Computed values

When a C atom (bonded to 3 H and Si; one of 3 alike) of intact adsorbed SiMe3(NMe2) on fluorine-passivated Si(100)-2×1 surface with a single F on every dimer atom (surface coverage 0.85 nm⁻²) is calculated with HSE06 ΔSCF on r²SCAN+rVV10 geometries (remark: not checked against measurements), the E_B(C 1s) − E_B(C 1s of C bonded to 3 H and one Si in SiMe3(NMe2) gas) is 0.69 eV.

We ran PBEsol ΔSCF on r²SCAN+rVV10 geometries on a C atom (bonded to 3 C) of intact adsorbed benzaldehyde on dried amorphous SiO2, with strained, exposed Si and 1.4 free OH per nm² (coverage 0.69 per nm²) (remark: not checked against measurements; one small patch, and a learned potential made the glass; the surface is metastable, as it has a lower form; at best metastable, as a reacted form is lower) and found that its core-level C 1s binding-energy shift (relative to C bonded to 3 C in gaseous benzaldehyde) is 0.73 eV.

We ran PBEsol ΔSCF on r²SCAN+rVV10 geometries on a C atom (bonded to 2 O and C) of intact adsorbed tBuCOOH on Ru(0001), with a quarter layer of O in hcp hollows (2×2) (coverage 0.99 per nm²) (remark: not checked against measurements) and found that its core-level C 1s binding-energy shift (relative to C bonded to 2 O and C in gaseous tBuCOOH, after adding the adsorbate-free surface's work function) is -1.85 eV.

When a C atom (in C3H9Si; bonded to 3 H and Si; one of 3 alike) of reacted SiMe3Cl (split into C3H9Si (on O) and Cl (with no bond to the surface)) on amorphous Al2O3 with 7.2 OH per nm² (coverage 0.90 per nm²) is calculated with PBEsol ΔSCF on r²SCAN+rVV10 geometries (remark: not checked against measurements; one small patch, and a learned potential made the glass; the surface is metastable, as it has a lower form; other products may be lower), the C 1s core-level shift with respect to C bound to 3 H and Si in gaseous trimethylchlorosilane is -1.03 eV.

We ran r²SCAN ΔSCF on r²SCAN+rVV10 geometries on a C atom (bonded to 3 H and C; one of 2 alike) of intact adsorbed acetylacetone (enol) on clean (-111)-oriented monoclinic HfO2 surface (surface coverage 0.76 nm⁻²) (remark: not checked against measurements; at best metastable, as a reacted form is lower) and found that its C 1s core-level shift (CLS) referenced to the C atom bonded to 3 H and one C, 1.49 Å from the adjacent heavy atom, in an isolated acetylacetone molecule is -1.21 eV, its initial-state part of the C 1s shift (relative to C bonded to 3 H and C in gaseous Hacac, 1.49 Å from its heavy neighbour) is 0.10 eV and its final-state (screening) part of the C 1s shift (relative to C bonded to 3 H and C in gaseous Hacac, 1.49 Å from its heavy neighbour) is -1.31 eV.

When a C atom (bonded to 3 C, and to Mo of the surface) of intact adsorbed benzaldehyde on clean Mo(110) (surface coverage 0.89 nm⁻²) is calculated with r²SCAN ΔSCF on r²SCAN+rVV10 geometries (remark: not checked against measurements), the core-level C 1s binding-energy shift (relative to C bonded to 3 C in gaseous benzaldehyde, after adding the adsorbate-free surface's work function) is -1.58 eV, the initial-state part of the C 1s shift (relative to C bonded to 3 C in gaseous benzaldehyde, after adding the adsorbate-free surface's work function) is 1.26 eV and the final-state (screening) part of the C 1s shift (relative to C bonded to 3 C in gaseous benzaldehyde, after adding the adsorbate-free surface's work function) is -2.84 eV.